- MgO (space group Fm-3m), B atom occupying an O lattice site, charge state 0, 3 unpaired spins: HSE on-site force constant of B (in any direction) 14.0 eV/Å²